{"formula": "amorphous SiO2", "case": "one HF molecule, at one cell's bottleneck, in a ring of 7 Si and 7 O atoms, centred 2.22 Å from the nearest atom of the undisturbed glass, closest contact H to O 1.51 Å", "xc": "PBE0-D3(BJ) on r2SCAN+rVV10 geometries", "remark": "not checked against measurements; a learned potential made the glass; one of the path's saddles is unconfirmed, so the barrier may be too low", "barrier to permeation (highest point of the easiest path through the glass, relative to the free gas) [eV]": 0.16, "barrier to diffusion (highest point of the easiest path through the glass, relative to the lowest site) [eV]": 0.58}
{"formula": "phosphosilicate glass with one P to eight Si (modelled as Si32P4O74)", "case": "one He atom", "xc": "PBE0-D3(BJ) on r2SCAN+rVV10 geometries", "remark": "not checked against measurements; the glass is a bond-switching model", "barrier to permeation (highest point of the easiest path through the glass, relative to the free gas, median over 5 cells) [eV]": 0.18, "barrier to diffusion (highest point of the easiest path through the glass, relative to the lowest site, median over 5 cells) [eV]": 0.23}
{"formula": "fluorosilicate glass (SiOF) with 7% F (modelled as Si36F8O68)", "case": "one Xe atom, at one cell's bottleneck, in a ring of 11 Si and 11 O atoms, centred 1.55 Å from the nearest atom of the undisturbed glass, closest contact Xe to F 2.80 Å", "xc": "r2SCAN on r2SCAN+rVV10 geometries", "remark": "not checked against measurements; the glass is a bond-switching model", "barrier to permeation (highest point of the easiest path through the glass, relative to the free gas) [eV]": 2.51, "barrier to diffusion (highest point of the easiest path through the glass, relative to the lowest site) [eV]": 2.44}
{"formula": "amorphous Si₄₆N₃₂C₂₆H₂₈ (SiCN:H, [H] = 21 at.%)", "case": "one Ar atom", "xc": "r2SCAN+rVV10", "remark": "not checked against measurements; the glass is a bond-switching model", "barrier to permeation (highest point of the easiest path through the glass, relative to the free gas, median over 5 cells) [eV]": 2.67, "barrier to permeation with zero-point energy (highest point of the easiest path through the glass, relative to the free gas, median over 5 cells) [eV]": 2.70, "barrier to diffusion (highest point of the easiest path through the glass, relative to the lowest site, median over 5 cells) [eV]": 2.57, "barrier to diffusion with zero-point energy (highest point of the easiest path through the glass, relative to the lowest site, median over 5 cells) [eV]": 2.58}
{"formula": "amorphous ZrO2", "case": "one N2 molecule, at one cell's bottleneck, in a ring of 5 Zr and 5 O atoms, centred 1.2 Å from the nearest atom of the undisturbed glass, closest contact N to O 2.21 Å", "xc": "r2SCAN on r2SCAN+rVV10 geometries", "remark": "not checked against measurements; a learned potential made the glass; bonds of the glass change; for the intact gas, which may also react with the glass", "barrier to permeation (highest point of the easiest path through the glass, relative to the free gas) [eV]": 5.19, "barrier to diffusion (highest point of the easiest path through the glass, relative to the lowest site) [eV]": 3.88}
{"formula": "vitreous HfSiO₄", "case": "one H2 molecule, at one supercell's bottleneck, ringed by 3 Hf, 2 Si and 5 O atoms and centred 2.06 Å from the nearest atom of the empty host, with a closest H–O contact of 2.22 Å", "xc": "PBE0-D3(BJ) on r2SCAN+rVV10 geometries", "remark": "not checked against measurements; a learned potential made the glass; the top is approximate, as no saddle converged", "barrier to permeation (highest point of the easiest path through the glass, relative to the free gas) [eV]": 0.53, "barrier to diffusion (highest point of the easiest path through the glass, relative to the lowest site) [eV]": 0.72}
{"formula": "carbon-doped oxide (SiCOH) with two CH3 for every three Si (amorphous Si₂₇C₁₈O₄₅H₅₄ model)", "case": "one HF molecule, at the migration bottleneck of one glass model, centred 1.93 Å from the nearest atom before gas insertion, tightest contact 2.10 Å from guest H to host H", "xc": "r2SCAN on r2SCAN+rVV10 geometries", "remark": "not checked against measurements; the glass is a bond-switching model; the gas only turns or shifts at the saddle", "barrier to permeation (highest point of the easiest path through the glass, relative to the free gas) [eV]": -0.11, "barrier to diffusion (highest point of the easiest path through the glass, relative to the lowest site) [eV]": 0.29}
{"formula": "Si₄₀O₄₀N₁₈C₁₀H₁₄ model of amorphous SiOCN with 11 at.% hydrogen", "case": "one Ar atom", "xc": "r2SCAN on r2SCAN+rVV10 geometries", "remark": "not checked against measurements; the glass is a bond-switching model", "barrier to permeation (highest point of the easiest path through the glass, relative to the free gas, median over 5 cells) [eV]": 1.26, "barrier to diffusion (highest point of the easiest path through the glass, relative to the lowest site, median over 5 cells) [eV]": 1.35}